Computed values

* Sn3Ge5 (P3m1), +0.75% uniaxial strain along [11-20]: PBEsol volume 27.2 Å³ per atom
* Co₄NbZrSi₄ (C2/m): PBEsol mean distance from the Nb site to its 16 nearest neighbours 2.915 Å
* In₂GaP₃ (Imm2): LDA energy of formation -0.28 eV per atom
* rutile stannic oxide (P4₂/mnm): HSE06 calculated band gap 2.65 eV [experiment: band gap = 3.6 eV (bulk)]